DFT results

At the PBEsol level, PbGeSi6 (space group Amm2, no. 38) shows a volume per atom of 22.3 Å^3/atom.

According to vdW-DF3-opt2, CuIrRuNb (space group Pmmm, no. 47) has a volume per atom of 14.2 Å^3/atom.